According to transition-state theory on ωB97M-V//r2SCAN+rVV10, the etch step (*O)3SiF + HF(g) → (*O)2SiF2 + *OH (HF breaking the Si-O back bond) on α-cristobalite SiO2(101) with 4.9 single Si-OH groups per nm² (1.63 nm^2 surface supercell) (remark: r2SCAN+rVV10 missed its lab check on barriers) has a log10 of the rate of crossing the barrier in s⁻¹ (from the gas at 1 Torr, per free site, 25 °C) of -13.8, a log10 of the rate of crossing the barrier in s⁻¹ (from the gas at 1 Torr, per free site, 250 °C) of -6.8, a log10 of the rate of crossing the barrier in s⁻¹ (from the gas at 1 Torr, per free site, 600 °C) of -3.1, a log10 of the rate constant of crossing the barrier in s⁻¹ (from the adsorbed state, 25 °C) of -13.5, a log10 of the rate constant of crossing the barrier in s⁻¹ (from the adsorbed state, 250 °C) of -2.5 and a log10 of the rate constant of crossing the barrier in s⁻¹ (from the adsorbed state, 600 °C) of 3.4. At the transition-state theory on HSE06-D3(BJ)//r2SCAN+rVV10 level, the etch step (*Si)SiF3 + HF(g) → *SiH + SiF4(g) (HF breaking the last Si-Si back bond; once the site has reacted with 2 HF) on Si(100)-(2×1) slab fully H-capped at the dimers, one H per dimer atom (1.18 nm^2 surface supercell) (remark: r2SCAN+rVV10 missed its lab check on barriers) shows a log10 of the rate of crossing the barrier in s⁻¹ (from the gas at 1 Torr, per free site, 25 °C) of -20.3, a log10 of the rate of crossing the barrier in s⁻¹ (from the gas at 1 Torr, per free site, 250 °C) of -10.5, a log10 of the rate of crossing the barrier in s⁻¹ (from the gas at 1 Torr, per free site, 600 °C) of -5.2, a log10 of the rate constant of crossing the barrier in s⁻¹ (from the adsorbed state, 25 °C) of -13.8 and a log10 of the rate constant of crossing the barrier in s⁻¹ (from the adsorbed state, 250 °C) of -3.0.